Within r²SCAN+rVV10, the reaction N-H* + SiH3(NiPr2) → N-SiH3* + HNiPr2 (first ligand exchange) on GaN(10-10) terminated by Ga–NH2 and N–H groups (one per surface Ga and N, respectively) (in-plane supercell area of 0.99 nm²) is found to have a zero-point correction to the activation barrier (from the adsorbed state) of -0.08 eV, a zero-point correction to the transition-state energy (relative to the separated reactants) of -0.06 eV, a zero-point correction to the adsorption energy before reaction of 0.02 eV and a zero-point correction to the reaction energy (from the separated reactants to the separated products) of 0.02 eV.

The C-N pair (CSi–NSi) in Si (spin-polarized, total moment 1 μB at charge state 0 and 0 μB at charge state -1) was studied in HISS (remark: such barriers missed their lab check, and real ones can be far lower), where its classical capture barrier from the configuration-coordinate curves (electron capture at charge 0) equals 0.32 eV, its Marcus capture barrier (electron capture at charge 0) equals 0.28 eV and its Marcus capture barrier (hole capture at charge -1) equals 0.67 eV.

gaseous IrCp(OH2) (name: aqua(cyclopentadienyl)iridium) was studied in CCSD(T)//ωB97X-D3(BJ) (remark: not checked against measurements), where its anion vertical detachment energy (the anion is in loosely held pieces) equals 1.73 eV.

The reaction Si-O + HCl → Si-Cl + H-O of one molecule with one Si-O bond in amorphous phase of La2Si2O7 (for one 1.61 Å Si–O bond chosen for a low-energy transition state, attacked Si bonded to 4 O, leaving O bonded to 1 Si and 2 La at 99° and 109° to that bond) was studied in rev-vdW-DF2 on r²SCAN+rVV10 geometries (remark: the same calculation in r2SCAN+rVV10 missed its lab check on reaction energies; a learned potential made the glass; other bonds change too; the search is unsure in glasses with a metal; the molecule falls apart with no barrier; the attacked bond doesn't fully break; includes a lasting rearrangement of the glass), where its reaction energy (from the free gas and the empty glass, negative if favourable) equals 0.29 eV.